| Compound | Symmetry | Case | Theory | Remark | Result |
|---|---|---|---|---|---|
| orthorhombic Al2As3In2N | Amm2 | shear strain of +6.75% between the [100] and [001] directions | HSE06 | doubtful: the average over energy may be far from the value at the Fermi level itself, and can even change the other way | near-Fermi-level density of states (DOS, window half-width ≈ 0.2 eV) 0.061 states/eV per atom |
| tetragonal NiPt2Ta | I4/mmm | ε_[001] = +3%, uniaxial | BEEF-vdW | - | near-Fermi-level density of states (DOS, window half-width ≈ 0.2 eV) 0.431 states/eV per atom; mean Fermi speed 4.817 10⁵ m/s; energy difference ΔE with respect to the unstrained lattice 9.500 meV atom⁻¹; uniaxial stress σ (positive in tension) 6.912 GPa |
| tetragonal Cu2MoPt3 | P4/mmm | (001) in-plane biaxial strain of +1% | SCAN | - | near-Fermi-level density of states (DOS, window half-width ≈ 0.2 eV) 0.574 states/eV per atom |
| orthorhombic Hf4Mn | Ibam | (001) in-plane biaxial strain of +0.5% | r2SCAN | - | near-Fermi-level density of states (DOS, window half-width ≈ 0.2 eV) 1.010 states/eV per atom; spin polarization near E_F -2.84 %; largest local spin magnetic moment μ_spin 1.861 Bohr magnetons |
| cubic Bi2CdSn | Fm-3m | at 6 GPa | LDA | - | near-Fermi-level density of states (DOS, window half-width ≈ 0.2 eV) 0.551 states/eV per atom; mean Fermi speed 9.199 10⁵ m/s |
| γ′-Co3Ti | - | uniaxial ε_[111] = +1.5%, ε_⊥ = 0 | PBEsol | doubtful | near-Fermi-level density of states (DOS, window half-width ≈ 0.2 eV) 1.254 states/eV per atom; spin polarization near E_F -53.57 %; uniaxial stress σ (positive in tension) 5.019 GPa |
| L12 Co3Pt | - | cell parameters taken from PtCu3 | r2SCAN | - | near-Fermi-level density of states (DOS, window half-width ≈ 0.2 eV) 0.659 states/eV per atom; mean Fermi speed 4.215 10⁵ m/s; spin polarization near E_F -73.11 %; largest local spin magnetic moment μ_spin 2.089 Bohr magnetons |
| cubic Co7Rh | Fm-3m | - | BEEF-vdW | - | near-Fermi-level density of states (DOS, window half-width ≈ 0.2 eV) 1.223 states/eV per atom; spin polarization near E_F -74.24 %; largest local spin magnetic moment μ_spin 1.808 Bohr magnetons |
| tetragonal Hf8V | I4/mmm | - | r2SCAN | - | near-Fermi-level density of states (DOS, window half-width ≈ 0.2 eV) 1.465 states/eV per atom |
| trigonal C5NbSi3Ti | P3m1 | - | r2SCAN | - | near-Fermi-level density of states (DOS, window half-width ≈ 0.2 eV) 0.295 states/eV per atom |
| orthorhombic Cu3Pt5 | Cmmm | - | HSE12s | - | near-Fermi-level density of states (DOS, window half-width ≈ 0.2 eV) 0.575 states/eV per atom; VRH shear modulus G 60.59 GPa; Young's modulus (Voigt–Reuss–Hill average) 165.7 GPa; Voigt-Reuss-Hill Poisson ratio ν_VRH 0.367; v_L (polycrystal) 4.091 km/s; polycrystalline shear wave velocity 1.875 km/s |
| hexagonal MoN2Ti | P6_3/mmc | shear strain of +2.25% between the [1-100] and [0001] directions | PBEsol | - | near-Fermi-level density of states (DOS, window half-width ≈ 0.2 eV) 0.410 states/eV per atom; energy difference ΔE with respect to the unstrained lattice 3.587 meV atom⁻¹; shearing stress (τ) 5.288 GPa |
| cubic GeMn3 | Pm-3n | cell parameters taken from Mo3Ge | r2SCAN | - | near-Fermi-level density of states (DOS, window half-width ≈ 0.2 eV) 0.545 states/eV per atom; spin polarization near E_F -49.80 %; VRH shear modulus G 45.62 GPa; Young's modulus (Voigt–Reuss–Hill average) 115.5 GPa; elastic modulus C11 189.1 GPa; elastic modulus C12 28.76 GPa |
| hexagonal PbPd2 | P6_3/mmc | (0001) in-plane biaxial strain of -1% | r2SCAN | doubtful: the average over energy may be far from the value at the Fermi level itself, and can even change the other way | near-Fermi-level density of states (DOS, window half-width ≈ 0.2 eV) 0.476 states/eV per atom |
| hexagonal GePdTi | P-62m | uniaxial ε_[1-100] = +2%, ε_⊥ = 0 | HSE06 | - | near-Fermi-level density of states (DOS, window half-width ≈ 0.2 eV) 0.206 states/eV per atom; energy difference ΔE with respect to the unstrained lattice 4.757 meV atom⁻¹; uniaxial stress σ (positive in tension) 4.833 GPa |
| orthorhombic ordered In0.75Ga0.25Te | Pmmm | ε_[010] = -1.6%, uniaxial | LDA | - | near-Fermi-level density of states (DOS, window half-width ≈ 0.2 eV) 0.443 states/eV per atom |
| Hf2In2C | R-3m | +3% biaxial strain in the (0001) plane | MS-B86bl | - | near-Fermi-level density of states (DOS, window half-width ≈ 0.2 eV) 0.367 states/eV per atom |
| TiFe4Ir | F-43m | spins parallel | r2SCAN+SOC | - | near-Fermi-level density of states (DOS, window half-width ≈ 0.2 eV) 0.844 states/eV per atom; largest local spin magnetic moment μ_spin 2.479 Bohr magnetons; largest single-atom μ_orb (magnitude) 0.113 Bohr magnetons |
| tetragonal Au4Mg3Mn | I4/mmm | - | LDA (VWN) | - | near-Fermi-level density of states (DOS, window half-width ≈ 0.2 eV) 0.355 states/eV per atom; spin polarization near E_F -15.95 %; largest local spin magnetic moment μ_spin 3.799 Bohr magnetons |
| orthorhombic La2LiMg4Pt | Amm2 | - | r2SCAN+SOC | - | near-Fermi-level density of states (DOS, window half-width ≈ 0.2 eV) 0.554 states/eV per atom |
| orthorhombic AlBa4Zn3 | Pmm2 | shear strain of +2.25% between the [100] and [001] directions | PBEsol | - | near-Fermi-level density of states (DOS, window half-width ≈ 0.2 eV) 0.785 states/eV per atom; energy difference ΔE with respect to the unstrained lattice 0.373 meV atom⁻¹; shearing stress (τ) 0.160 GPa |
| tetragonal Co4Ga3Sn | P4/mmm | ε_[100] = -0.75%, uniaxial | MS0 | - | near-Fermi-level density of states (DOS, window half-width ≈ 0.2 eV) 0.396 states/eV per atom |
| trigonal Mo3S2Te4 | P3m1 | cell parameters taken from Sn3S2Te4 | rev-vdW-DF2 | - | near-Fermi-level density of states (DOS, window half-width ≈ 0.2 eV) 0.773 states/eV per atom; spin polarization near E_F 36.87 %; largest local spin magnetic moment μ_spin 1.783 Bohr magnetons |
| hexagonal TeY | P6_3/mmc | cell parameters taken from ScTe | PBEsol | doubtful | near-Fermi-level density of states (DOS, window half-width ≈ 0.2 eV) 0.357 states/eV per atom |
| tetragonal Au4Ca3Sc | P4/mmm | (001) in-plane biaxial strain of -4.5% | HSE06 | - | near-Fermi-level density of states (DOS, window half-width ≈ 0.2 eV) 0.458 states/eV per atom |
| Hf5Fe | C2/m | +1.5% uniaxial strain along [001], other dimensions held | r2SCAN | - | near-Fermi-level density of states (DOS, window half-width ≈ 0.2 eV) 0.967 states/eV per atom |
| orthorhombic AlRu6Ti | Pmm2 | - | MGGAC | - | near-Fermi-level density of states (DOS, window half-width ≈ 0.2 eV) 0.889 states/eV per atom |
| monoclinic ordered Ta2In0.5Ga0.5 | C2/m | - | PBEsol | - | near-Fermi-level density of states (DOS, window half-width ≈ 0.2 eV) 0.814 states/eV per atom |
| tetragonal Cd3Fe4Ge | P4/mmm | - | LDA | - | near-Fermi-level density of states (DOS, window half-width ≈ 0.2 eV) 0.909 states/eV per atom; spin polarization near E_F -61.29 %; largest local spin magnetic moment μ_spin 2.405 Bohr magnetons |
| CaMgAuSi2 | I-4m2 | - | PBEsol | - | near-Fermi-level density of states (DOS, window half-width ≈ 0.2 eV) 0.213 states/eV per atom; VRH shear modulus G 48.56 GPa; Young's modulus (Voigt–Reuss–Hill average) 121.2 GPa; elastic modulus C11 134.9 GPa; elastic modulus C12 43.25 GPa; elastic modulus C13 50.13 GPa |
| TiMoCo3Pt3 | P-4m2 | - | r2SCAN-L | - | near-Fermi-level density of states (DOS, window half-width ≈ 0.2 eV) 0.774 states/eV per atom; spin polarization near E_F -34.94 %; largest local spin magnetic moment μ_spin 1.591 Bohr magnetons |
| D022 NbPd3 | - | at 4 GPa | TPSS | - | near-Fermi-level density of states (DOS, window half-width ≈ 0.2 eV) 0.463 states/eV per atom; mean Fermi speed 4.612 10⁵ m/s |